Calculations on the aqueous species TiCl$_{2}$(OH)$_{3}$(H$_{2}$O)²⁻ (octahedral, doublet) with ωB97M-V/SMD//B3LYP-D4 with 12 explicit outer waters yield a total intrinsic atomic orbital charge on the outer waters of -0.60 e.

With r²SCAN ΔSCF on HSE06 geometries, we obtain for a Hf atom (bonded to 6 O at 1.98 to 2.28 Å; 3.0 Å from the defect's centre; 1.7 Å into the amorphous HfO2 from the interface) at N on O's site with added H (charge +6; 1.2 Å into the amorphous In3GaZn2O8 from the interface) in a stack of non-crystalline HfO$_{2}$ layer over a non-crystalline In$_{3}$GaZn$_{2}$O$_{8}$ underlayer (remark: atoms' shifts narrowly missed their lab check; one small model of the interface; includes a wider rearrangement of the stack; atoms move off their sites; the frozen core made Hf's shifts 21% too large in test molecules) a core-level Hf 4f binding-energy shift (relative to the same atom without the defect) of 1.43 eV.